| Crystal | Symmetry | System | Theory | Remark | Surface formation energy [J/m^2] |
|---|---|---|---|---|---|
| CoPd | No. 164 | (10-10) surface, 9.1 Å film | PET-OMat-S (machine-learned potential) | - | 1.58 |
| BiInNi | No. 216 | (1 1 0) surface, 6.7 Å film | r2SCAN meta-GGA | - | 0.62 |
| B19 MoRh | - | (1 0 0) surface, 6.6 Å film | HSE03 | doubtful: it includes the strain energy of another functional's geometry | 2.70 |
| Co$_{5}$Pd$_{3}$ | No. 156 | (11-20) surface, 6.5 Å film | HISS | doubtful: it includes the strain energy of another functional's geometry | 1.37 |
| Ni$_{4}$P$_{2}$Zr | No. 136 | (0 0 1) surface, 7.1 Å film | r2SCAN+rVV10 | doubtful: it includes the strain energy of another functional's geometry | 2.41 |
| AlPd$_{3}$ | No. 140 | (1 0 1) surface, 4.4 Å film | PET-OMat-S (machine-learned potential) | - | 1.32 |
| BaRh$_{2}$Sb | No. 166 | (11-20) surface, 4.5 Å film | DFT (PBEsol) | - | 1.11 |
| Ni$_{6}$SnTe$_{2}$ | No. 107 | (1 0 0) surface, 3.7 Å film | MACE-MPA-0 (machine-learned potential) | - | 1.05 |
| Co$_{2}$O$_{7}$P$_{2}$ | No. 12 | (1 1 0) surface, 15.0 Å film | CHGNet 0.3.0 (machine-learned potential) | - | 0.19 |
| CrRu2 | P63/mmc | (10-10) surface, 7.1 Å film | DFT (PBEsol) | - | 3.14 |
| Mo$_{3}$NbW | No. 107 | (1 1 0) surface, 6.7 Å film | DFT (PBEsol) | - | 3.21 |
| IrPdSnZn | No. 119 | (1 0 0) surface, 12.4 Å film | SevenNet-0 (machine-learned potential) | - | 0.86 |
| Ag4CuS2 | R-3m | (0001) surface, 14.2 Å film | DFT (PBEsol) | - | 0.18 |
| Ba2MgBi2 | Cmc21 | (110) surface, 14.4 Å film | HSE06 hybrid DFT | - | 0.63 |
| HfNb$_{2}$Sb | No. 63 | (0 0 1) surface, 5.3 Å film | PET-MAD-S 1.6 (machine-learned potential) | - | 1.94 |
| Fe2NiGa | F-43m | (110) surface, 8.0 Å film | N12 | doubtful: it includes the strain energy of another functional's geometry | 2.25 |
| Cl$_{6}$Rb$_{2}$Re | No. 225 | (1 1 1) surface, 11.5 Å film | HSE06 hybrid DFT | not the ground state | 0.06 |
| CoNi$_{2}$Pt$_{3}$ | No. 12 | (1 0 0) surface, 6.5 Å film | rev-vdW-DF2 | doubtful: it includes the strain energy of another functional's geometry | 1.94 |
| C$_{2}$HfSi | No. 26 | (0 1 0) surface, 6.2 Å film | revTPSS | doubtful: it includes the strain energy of another functional's geometry | 2.08 |
| CuGa$_{2}$Ti$_{6}$ | No. 189 | (10-10) surface, 6.3 Å film | DFT (PBEsol) | - | 2.21 |
| PtTi | No. 123 | (1 1 0) surface, 17.7 Å film | r2SCAN+SOC | doubtful: it includes the strain energy of another functional's geometry | 2.29 |
| Ag$_{2}$Ca$_{3}$Zn | No. 65 | (1 0 0) surface, 10.2 Å film | r2SCAN meta-GGA | doubtful: it includes the strain energy of another functional's geometry | 0.64 |
| Cr$_{2}$N$_{2}$TiW | No. 99 | (1 1 0) surface, 8.3 Å film | HSE06 hybrid DFT | doubtful: it includes the strain energy of another functional's geometry | 2.07 |
| Ni$_{2}$PtSi$_{4}$ | No. 166 | (11-20) surface, 7.3 Å film | r2SCAN meta-GGA | - | 1.67 |